Calculated properties

At the DFT-r2SCAN level, Sc2MnAlC (P4/mmm) shows a mean Mn spin magnetic moment including the spin polarization it induces of 3.04 Bohr magnetons.
At the DFT-r2SCAN level, SrRh (Pnma) shows a mean Rh spin magnetic moment including the spin polarization it induces of 0.22 Bohr magnetons.
At the r2SCAN+U level, Li6Co2O7 (P-1) shows a mean Co spin magnetic moment including the spin polarization it induces of 1 Bohr magnetons.
According to r2SCAN+U, SnMoP₂O₈ (C2/m) has a mean Mo spin magnetic moment including the spin polarization it induces of 2 Bohr magnetons.
According to DFT-r2SCAN, HfCoSr₂O₆ (P4/mmm) has a mean Co spin magnetic moment including the spin polarization it induces of 2.58 Bohr magnetons.
According to DFT-r2SCAN, PtAgNa₂O₄ (P2/m) has a mean Ag spin magnetic moment including the spin polarization it induces of 1 Bohr magnetons.
At the r2SCAN+U level, monoclinic FeNa₃F₆ shows a mean Fe spin magnetic moment including the spin polarization it induces of 5 Bohr magnetons.
According to r2SCAN+U, In₂MnNiO₆ (P2₁/c) has a mean Ni spin magnetic moment including the spin polarization it induces of 2 Bohr magnetons and a mean Mn spin magnetic moment including the spin polarization it induces of 3 Bohr magnetons.